DFT results

| Compound | Symmetry | Method | Result |
|---|---|---|---|
| monoclinic KFePd₃O₈ | Cm | DFT (r2SCAN) | distance to the next valence band of its spin 0.34 eV |
| orthorhombic Cs₂FeCrS₄ | Fddd | r2SCAN+rVV10 | distance to the next valence band of its spin 0.34 eV |
| AcNiOsO6 | P312 | r2SCAN+U | distance to the next valence band of its spin 0.73 eV |
| YAcNpO6 | P-31c | DFT (r2SCAN) | distance to the next valence band of its spin 0.00 eV; distance to the valence top of the other spin 0.70 eV |
| Na2LaPuO6 | P21/c | DFT (r2SCAN) | distance to the next valence band of its spin 0.00 eV |
| monoclinic NiSn(SO₄)₂ | C2/m | r2SCAN+U | distance to the next valence band of its spin 0.11 eV |
| Ag2Cu2TeO6 | C2/m | DFT (r2SCAN) | distance to the next valence band of its spin 0.21 eV |
| monoclinic Rb₄OsO₄ | C2/m | DFT (r2SCAN) | distance to the next valence band of its spin 0.00 eV |
| orthorhombic RbCuPdF₅ | Pnma | DFT (r2SCAN) | distance to the next valence band of its spin 0.00 eV |
| SrFeN2 | P-1 | DFT (r2SCAN) | distance to the next valence band of its spin 0.12 eV |
| monoclinic Rb₂FeP₂O₆ | C2/m | r2SCAN+U | distance to the next valence band of its spin 0.77 eV |
| orthorhombic RaCu₃O₄ | Cmmm | DFT (r2SCAN) | distance to the next valence band of its spin 0.66 eV |
| HgCrSbCl6 | P312 | r2SCAN+U+rVV10 | distance to the next valence band of its spin 0.07 eV |
| monoclinic Na₂CdNiF₆ | P2₁/c | r2SCAN+U | distance to the next valence band of its spin 0.06 eV |
| rhombohedral CrSiS₃ | R3̄ | r2SCAN+rVV10 | distance to the next valence band of its spin 0.34 eV |
| monoclinic Li₄MnSiO₆ | C2 | r2SCAN+U | distance to the next valence band of its spin 0.11 eV |